crystal & space group & system & functional & remark & γ$_{surf}$ [J m-2] \\
\hline
YTlBr4 & Cmmm & (010) surface, 10.5 Å film & DFT (PBE) & doubtful: it includes the strain energy of another functional's geometry & 0.01 \\